DFT results

Within HISS, a Si dangling bond (backed by three Si, a centre of the Pb family) near the interface of Si4O5N2 on Si(001) (0.9 Å into the Si from interface 1, total charge 0, reaction: Si-H + HF → Si-F + H2) (remark: one path at one site in one model; not checked against measurements) is found to have an energy of the transition state with respect to a lone neutral passivated site and a free HF molecule of 2.21 eV, an energy of the final state with respect to the neutral passivated site alone and a free HF molecule of 0.09 eV and a reaction energy referenced to isolated reactants, with the products fully separated of -0.55 eV.

a gallium dangling bond back-bonded to three nitrogen atoms near the interface of Si3N4 on polar Al0.25Ga0.75N faces (0.6 Å into the Al0.25Ga0.75N from interface 1, the metal face, (0001), of Al0.25Ga0.75N against Si3N4, total charge 0, reaction: Ga-H + HF → Ga-F + H2) was studied in RPBE (remark: one path at one site in one model; the bonds that change differ from those named; a doubtful saddle; no saddle lies above both ends; not checked against measurements), where its energy of the transition state with respect to a lone neutral passivated site and a free HF molecule equals 2.64 eV.

Within HSE06, a gallium dangling bond back-bonded to three nitrogen atoms near the interface of Si3N4 on polar GaN faces (0.6 Å into the GaN from interface 1, the Ga face, (0001), of GaN against Si3N4, total charge 0, reaction: among the atoms of Ga-H + HF, a step that breaks Ga-H, Ga-F, Si-F and N-H and forms Ga-F and H-H) (remark: one path at one site in one model; a more direct path may be much lower; not checked against measurements) is found to have an energy of the transition state with respect to a lone neutral passivated site and a free HF molecule of 0.99 eV.